| Compound | Space group | Functional | Remark | Highest zone-center phonon [cm-1] |
|---|---|---|---|---|
| O2Sc2Se | P-3m1, #164 | r²SCAN | without LO-TO splitting | 509 |